DFT results

The reaction Mo(CO)6 → Mo(CO)5* + CO at a full inhibitor layer of bis(dimethylamino)dimethylsilane (bound by SiMe2(NMe2)2 + H* → SiC4H12N* + C2H7N; 2.1 per nm²) on amorphous SiO2 surface with an OH density of 4.1 nm⁻² (1.45 nm² supercell, gas pressure 10 Pa) was studied in transition-state theory on rev-vdW-DF2//r²SCAN+rVV10 (remark: not checked against measurements; one patch of a glass that a learned potential made; the slab has a lower form; with estimated vibrations), where its log10 of the net rate per site in s⁻¹, ignoring competing reactions (150 °C) equals -15.0, its log10 of the net rate per site in s⁻¹, ignoring competing reactions (250 °C) equals -12.1 and its log10 of the net rate per site in s⁻¹, ignoring competing reactions (350 °C) equals -10.1.

Within transition-state theory on r²SCAN+rVV10, the reaction C2H5S2* → C2H4S + S* + H* at a full inhibitor layer of 1,2-ethanedithiol (bound by ethanedithiol + NH2* → C2H5S2* + NH3; 3.4 per nm²) on a-Si3N4 with 4.3 NH2/nm² and 4.3 NH/nm² (1.16 nm² supercell) (remark: this method missed its lab check on layers' densities and losses; its edge-sharing tetrahedra may be unusually reactive; one patch of a glass that a learned potential made; other bonds change too; the reference surface relaxed to a lower form; the slab has a lower form) is found to have a log10 of the net rate per site in s⁻¹, ignoring competing reactions (150 °C) of -12.7, a log10 of the net rate per site in s⁻¹, ignoring competing reactions (250 °C) of -7.9, a log10 of the net rate per site in s⁻¹, ignoring competing reactions (350 °C) of -4.7 and a log10 of the net rate per site in s⁻¹, ignoring competing reactions (450 °C) of -2.3.